Formula & Symmetry & Method & Lowest optical phonon frequency at Γ (imaginary shown as negative) [1/cm] \\
\hline
HfTiGe2 & P2/m & PBEsol & 66.50 \\